| Formula | Space group | Theory | Remark | Result | expt. |
|---|---|---|---|---|---|
| rock-salt BaO | Fm-3m | vdW-DF2 | - | TO phonon at Γ 114 cm⁻¹ | zone-centre TO phonon 155 cm⁻¹ (rocksalt) |
| parascandolaite (potassium magnesium trifluoride) | - | BLYP | the highest polar mode's | TO phonon at Γ 406 cm⁻¹ | - |
| portlandite slaked lime | - | HSE | the highest polar mode's | TO phonon at Γ 3875 cm⁻¹ | - |
| ilmenite cobalt(II) titanate | - | BLYP | the highest polar mode's | TO phonon at Γ 620 cm⁻¹ | - |
| sulvanite (Cu3S4V) | - | r²SCAN | the highest polar mode's | TO phonon at Γ 450 cm⁻¹ | - |
| zinc-blende gallium antimonide | - | DFT-LDA | - | TO phonon at Γ 225 cm⁻¹ | zone-centre TO phonon 231 cm⁻¹ (zincblende, single crystal, 300 K, Raman scattering) |
| carbon | Fd-3m, #227 | r2SCAN-L | - | TO phonon at Γ 1296 cm⁻¹; LO phonon at Γ 1296 cm⁻¹ | zone-centre TO phonon 1330 cm⁻¹ (diamond, 300 K), zone-centre LO phonon 1332 cm⁻¹ (diamond) |
| layered LiCoO2 | R-3m | HSEsol | the highest polar mode's | TO phonon at Γ 644 cm⁻¹ | - |
| chromium(III) bromide | R-3, #148 | PBE0 | the highest polar mode's | TO phonon at Γ 313 cm⁻¹ | - |
| zircon-type neodymium vanadate | - | PBE0 | the highest polar mode's | TO phonon at Γ 819 cm⁻¹ | - |
| cubic BaZrO3 | Pm-3m | BEEF-vdW | the highest polar mode's | TO phonon at Γ 467 cm⁻¹ | - |
| zinc-blende gallium(III) arsenide | F-43m, #216 | B3LYP | - | TO phonon at Γ 256 cm⁻¹ | zone-centre TO phonon 273 cm⁻¹ (zinc blende, infrared lattice spectra) |